Zr6AgZn (Pm-3) was studied in r2SCAN meta-GGA, where its E_form equals -0.07 eV atom⁻¹.